DFT results

According to PBEsol, a random distribution of Mg on the Cu sublattice of Cu (No. 225) (5.8 per 100 lattice sites) has a typical spacing from one magnesium atom to the closest other magnesium atom of 3.27 Å, a typical distance d(Mg–Cu) to the closest Cu atom of 2.55 Å and a typical spacing from one copper atom to the closest other copper atom of 2.49 Å.